First-principles data

compound; case; theory; remark; log10 of the binding constant at 25 °C
ligand exchange [Co(H2O)6]²⁺ + CO3²⁻ ⇄ [Co(CO3)(H2O)4]⁰ + 2 H2O in aqueous medium; ligand, in any protonation state: carbonate; r2SCAN-D4/SMD//B3LYP-D4 with 12 explicit outer waters; "the same calculation in ωB97M-V/SMD missed its lab check; the method's mean absolute error on like measurements is 1.9 log units"; 9.2
the aqueous equilibrium [Mg(H2O)6]²⁺ + C5H7O2⁻ ⇌ [Mg(C5H7O2)(H2O)4]⁺ + 2 H2O; ligand, in any protonation state: acetylacetonate; ωB97M-V/C-PCM//B3LYP-D4 with no outer waters; the same calculation in ωB97M-V/SMD missed its lab check; 17.0